Calculated properties

A15 AuTa3 [#223] was studied in PET-OMAD-S (machine-learned potential), where its B0 equals 195 GPa.